According to r²SCAN, Li₇Hf₁₄N₁₈ (P3̄1m, no. 162) has an atomic volume of 10.8 A^3/atom.
At the HSE06 level, Ru2GaAs (P21) shows a theoretical Eg (direct) of 0.62 eV.
At the HSE06 level, MgGa₂Te₄ (I4̄, no. 82) shows an E_form of -0.61 eV per atom.
At the HSE06 level, LuAgS₂ (Pnma, no. 62) shows an atomic volume of 21.9 A^3/atom.
At the RPBE level, a (001) slab of Ta₂TcB₂ (Pmmn, no. 59) (remark: on (001), with the saddle 0.10 eV below the gas) shows a RPBE activation energy for N₂ dissociation from the gas phase of 0.00 eV.
At the r²SCAN+U level, orthorhombic chromium molybdate shows an atomic volume of 16.1 A^3/atom.
According to r²SCAN, Ti₁₇S₂₀ (R3m, no. 160) has an atomic volume of 16.0 A^3/atom.
At the r²SCAN level, Ni₅Al₄As₂ (P3̄m1, no. 164) shows a total magnetic moment per atom of 0.00 μB/atom.
At the r²SCAN level, Sc₂CoIn (Fm3̄m, no. 225) shows a largest atomic magnetic moment of 1.79 Bohr magnetons, a volume magnetization μ0M of 0.00 T, an unsigned degree of spin polarisation at EF of 0.00 % and an energy by which FM order is favored over the best competing order of -19 meV per magnetic atom.
According to r²SCAN, Zr₃₁RuO₆₄ (P4̄2m, no. 111) has an E_form of -3.62 eV per atom.
According to r²SCAN, zinc selenite (ZnSeO₃) (Pnma, no. 62) has a shear elastic modulus of 46 GPa and a tensile modulus of 120 GPa.
According to r²SCAN+U, Sr₂Ca₃V₃O₁₃ (P1̄, no. 2) has a theoretical density of 3.68 g/cm³ and a signed distance to the hull of all other phases (positive above) of 3 meV atom⁻¹.
According to HSE06+D3, UGeTe₄ (Cmc2₁, no. 36) has a theoretical Eg (direct) of 1.15 eV, a theoretical density of 7.70 g/cm³ and a signed distance to the hull of all other phases (positive above) of 32 meV atom⁻¹.
At the r²SCAN+rVV10, against HSE06's band edges level, Te at the I position (Te_I) in RbCa₂AsI₂ (P3̄m1, no. 164) shows an acceptor level position above Ev of 0.45 eV and a depth of the defect's deepest level from the nearer band edge of 0.45 eV.
At the r²SCAN level, a (121̄) slab of Zr₄W₃Re₅ (Pm, no. 6) shows a surface energy γ of 3.04 J m-2.
At the r²SCAN level, a (101̄0) slab of Sc₅Ge₃ (P6₃/mcm, no. 193) (remark: on the Sc side of (10−10), next to Sc) shows a DFT-r2SCAN reaction barrier for CH₄ dissociation starting from the free molecule and clean surface of 0.10 eV, a r2SCAN E_act for CH₄_ads dissociation of 0.34 eV, a transition-state (TS) energy for CH₄ splitting at the r2SCAN level of 0.10 eV and a CH₄ dissociated-state energy with the fragments next to each other (r2SCAN meta-GGA) of -1.70 eV.